DFT results

Q: What does MACE-MPA-0 (machine-learned potential) give for Ta4MoWFe2 (P4/mmm, No. 123) (1/1 superlattice)?
A: The Voigt–Reuss–Hill shear modulus is 99.39 GPa, the modulus of elasticity (Hill average) is 266.0 GPa, the elastic stiffness coefficient c11 is 468.5 GPa, the elastic stiffness coefficient c12 is 176.2 GPa, the elastic stiffness coefficient c13 is 180.5 GPa and the elastic stiffness coefficient c33 is 454.9 GPa.

Q: What does MACE-MPA-0 (machine-learned potential) give for K6OS2 (P-3m1, No. 164)?
A: The Voigt–Reuss–Hill shear modulus is 12.70 GPa, the modulus of elasticity (Hill average) is 31.85 GPa, the elastic stiffness coefficient c11 is 37.43 GPa, the elastic stiffness coefficient c12 is 10.50 GPa, the elastic stiffness coefficient c13 is 15.58 GPa and the elastic stiffness coefficient c33 is 36.42 GPa.

Task: estimate the PET-OMat-S (machine-learned potential) result for ZrScCu2Si2 (P21/m, No. 11) (1/1 superlattice).
Answer: Voigt–Reuss–Hill shear modulus 76.06 GPa, modulus of elasticity (Hill average) 190.4 GPa, highest Gamma-point phonon wavenumber of the calculated cell 364.9 cm^-1, ν_H 0.252, polycrystalline longitudinal elastic wave velocity v_l 6.361 km/s and v_t (polycrystal) 3.664 km/s

Task: estimate the EAM (force field) result for AgCu2 (Cmcm, No. 63) (remark: doubtful: it relaxed to a cell whose proportions differ from the given one's by over 8%).
Answer: Voigt–Reuss–Hill shear modulus 22.28 GPa, modulus of elasticity (Hill average) 62.91 GPa, highest Gamma-point phonon wavenumber of the calculated cell 214.2 cm^-1, ν_H 0.412, polycrystalline longitudinal elastic wave velocity v_l 4.003 km/s and v_t (polycrystal) 1.549 km/s

Task: estimate the MACE-MPA-0 (machine-learned potential) result for ZrHfCrSe (Amm2, No. 38) (1/1 superlattice).
Answer: Voigt–Reuss–Hill shear modulus 38.46 GPa, modulus of elasticity (Hill average) 102.6 GPa, highest Gamma-point phonon wavenumber of the calculated cell 205.1 cm^-1, ν_H 0.334, polycrystalline longitudinal elastic wave velocity v_l 4.133 km/s and v_t (polycrystal) 2.062 km/s

Task: estimate the PET-OMat-S (machine-learned potential) result for CdInSbSe (R3m, No. 160).
Answer: Voigt–Reuss–Hill shear modulus 16.80 GPa, modulus of elasticity (Hill average) 43.83 GPa, elastic stiffness coefficient c11 63.95 GPa, elastic stiffness coefficient c12 25.67 GPa, elastic stiffness coefficient c13 21.71 GPa and elastic stiffness coefficient c33 69.91 GPa

Task: estimate the PET-MAD-S 1.6 (machine-learned potential) result for InGa2P2Sb (Imm2, No. 44).
Answer: Voigt–Reuss–Hill shear modulus 34.21 GPa, modulus of elasticity (Hill average) 86.71 GPa, highest Gamma-point phonon wavenumber of the calculated cell 356.3 cm^-1, ν_H 0.267, Vickers hardness (empirical model) 5.165 GPa and polycrystalline longitudinal elastic wave velocity v_l 4.661 km/s

Q: What does PET-OMat-S (machine-learned potential) give for Sc3PS2 (Immm, No. 71)?
A: The Voigt–Reuss–Hill shear modulus is 57.59 GPa, the modulus of elasticity (Hill average) is 143.8 GPa, the highest Gamma-point phonon wavenumber of the calculated cell is 348.6 cm^-1, the ν_H is 0.248, the polycrystalline longitudinal elastic wave velocity v_l is 7.006 km/s and the v_t (polycrystal) is 4.055 km/s.

Task: estimate the EAM (force field) result for FeCo2Ni2Pt (Cm) (2 + 2 superlattice).
Answer: Voigt–Reuss–Hill shear modulus 58.30 GPa, modulus of elasticity (Hill average) 157.9 GPa, ν_H 0.354, polycrystalline longitudinal elastic wave velocity v_l 4.689 km/s, v_t (polycrystal) 2.227 km/s and elastic Debye temperature θ_D 331.0 K

Task: estimate the EAM (force field) result for FeCo4Pt (Amm2, No. 38).
Answer: Voigt–Reuss–Hill shear modulus 50.69 GPa, modulus of elasticity (Hill average) 138.8 GPa, ν_H 0.369, polycrystalline longitudinal elastic wave velocity v_l 4.585 km/s, v_t (polycrystal) 2.090 km/s and elastic Debye temperature θ_D 309.8 K

Task: estimate the PET-OMat-S (machine-learned potential) result for CoNi3Al2 (Cm, No. 8).
Answer: Voigt–Reuss–Hill shear modulus 70.24 GPa, modulus of elasticity (Hill average) 184.0 GPa, ν_H 0.310, polycrystalline longitudinal elastic wave velocity v_l 6.099 km/s, v_t (polycrystal) 3.201 km/s and elastic Debye temperature θ_D 469.9 K

Q: What does PET-OMat-S (machine-learned potential) give for HfTiFe4Al2 (P4/nmm, No. 129) (2/2 superlattice)?
A: The Voigt–Reuss–Hill shear modulus is 92.14 GPa, the modulus of elasticity (Hill average) is 232.4 GPa, the ν_H is 0.261, the polycrystalline longitudinal elastic wave velocity v_l is 5.943 km/s, the v_t (polycrystal) is 3.379 km/s and the elastic Debye temperature θ_D is 476.2 K.

Q: What does PET-OMat-S (machine-learned potential) give for Co2CuPtNi2Si6 (Pm) (1 + 1 superlattice)?
A: The Voigt–Reuss–Hill shear modulus is 31.14 GPa, the modulus of elasticity (Hill average) is 87.68 GPa, the ν_H is 0.408, the polycrystalline longitudinal elastic wave velocity v_l is 5.434 km/s, the v_t (polycrystal) is 2.145 km/s and the elastic Debye temperature θ_D is 303.6 K.

Q: What does MACE-MPA-0 (machine-learned potential) give for Nb5Cr (Cmmm)?
A: The Voigt–Reuss–Hill shear modulus is 29.22 GPa, the modulus of elasticity (Hill average) is 83.30 GPa, the highest Gamma-point phonon wavenumber of the calculated cell is 226.2 cm^-1, the ν_H is 0.425, the polycrystalline longitudinal elastic wave velocity v_l is 5.186 km/s and the v_t (polycrystal) is 1.869 km/s.

Task: estimate the r²SCAN result for MgZrCo2Ni2 (Imm2, No. 44) (1/1 superlattice) (remark: doubtful).
Answer: Voigt–Reuss–Hill shear modulus 56.36 GPa, modulus of elasticity (Hill average) 150.1 GPa, highest Gamma-point phonon wavenumber of the calculated cell 338.1 cm^-1, orbital magnetic moment of the most magnetic element 0.074 μB, ν_H 0.332 and polycrystalline longitudinal elastic wave velocity v_l 5.534 km/s

Q: What does PET-OMat-S (machine-learned potential) give for FeCoZnSi (Pmma, No. 51) (2/2 superlattice)?
A: The Voigt–Reuss–Hill shear modulus is 89.41 GPa, the modulus of elasticity (Hill average) is 229.2 GPa, the ν_H is 0.281, the polycrystalline longitudinal elastic wave velocity v_l is 6.197 km/s, the v_t (polycrystal) is 3.417 km/s and the elastic Debye temperature θ_D is 505.4 K.

Task: estimate the GFN1-xTB (tight binding) result for Ga4P2AsSb (I-4, No. 82).
Answer: Voigt–Reuss–Hill shear modulus 31.12 GPa, modulus of elasticity (Hill average) 80.19 GPa, elastic stiffness coefficient c11 92.06 GPa, elastic stiffness coefficient c12 48.21 GPa, elastic stiffness coefficient c13 49.14 GPa and elastic stiffness coefficient c33 91.45 GPa

Q: What does PET-OMat-S (machine-learned potential) give for Y2Co3RuSi2Ge2 (Pm, No. 6) (2/2 superlattice)?
A: The Voigt–Reuss–Hill shear modulus is 70.69 GPa, the modulus of elasticity (Hill average) is 180.2 GPa, the ν_H is 0.275, the polycrystalline longitudinal elastic wave velocity v_l is 5.748 km/s, the v_t (polycrystal) is 3.204 km/s and the elastic Debye temperature θ_D is 422.9 K.

Task: estimate the r²SCAN result for InBiTe2 (R-3m).
Answer: Voigt–Reuss–Hill shear modulus 22.39 GPa, modulus of elasticity (Hill average) 54.67 GPa, elastic stiffness coefficient c11 67.36 GPa, elastic stiffness coefficient c12 15.66 GPa, elastic stiffness coefficient c13 22.58 GPa and elastic stiffness coefficient c33 41.85 GPa

Task: estimate the PET-OMat-S (machine-learned potential) result for Mg4RhAu2Ag (R-3m, No. 166).
Answer: Voigt–Reuss–Hill shear modulus 28.48 GPa, modulus of elasticity (Hill average) 76.73 GPa, elastic stiffness coefficient c11 142.8 GPa, elastic stiffness coefficient c12 63.30 GPa, elastic stiffness coefficient c13 48.12 GPa and elastic stiffness coefficient c33 148.2 GPa

Q: What does MACE-MPA-0 (machine-learned potential) give for CrFeIr2 (Pmm2, No. 25)?
A: The Voigt–Reuss–Hill shear modulus is 137.8 GPa, the modulus of elasticity (Hill average) is 348.4 GPa, the ν_H is 0.264, the polycrystalline longitudinal elastic wave velocity v_l is 5.248 km/s, the v_t (polycrystal) is 2.971 km/s and the elastic Debye temperature θ_D is 417.4 K.

Q: What does PET-MAD-S 1.6 (machine-learned potential) give for Ti2MgZnGa2 (P-3m1, No. 164) (2/2 superlattice)?
A: The Voigt–Reuss–Hill shear modulus is 58.54 GPa, the modulus of elasticity (Hill average) is 145.1 GPa, the ν_H is 0.239, the polycrystalline longitudinal elastic wave velocity v_l is 5.529 km/s, the v_t (polycrystal) is 3.237 km/s and the elastic Debye temperature θ_D is 423.2 K.

Task: estimate the SevenNet-0 (machine-learned potential) result for LiCuSiS3 (P1, No. 1) (1/1 superlattice).
Answer: Voigt–Reuss–Hill shear modulus 19.22 GPa, modulus of elasticity (Hill average) 51.15 GPa, highest Gamma-point phonon wavenumber of the calculated cell 554.2 cm^-1, ν_H 0.331, polycrystalline longitudinal elastic wave velocity v_l 5.109 km/s and v_t (polycrystal) 2.569 km/s

Task: estimate the PET-OMat-S (machine-learned potential) result for MoWFe2Pt4 (P4/mmm) (1 + 1 superlattice).
Answer: Voigt–Reuss–Hill shear modulus 111.9 GPa, modulus of elasticity (Hill average) 286.7 GPa, elastic stiffness coefficient c11 430.4 GPa, elastic stiffness coefficient c12 61.79 GPa, elastic stiffness coefficient c13 159.4 GPa and elastic stiffness coefficient c33 345.4 GPa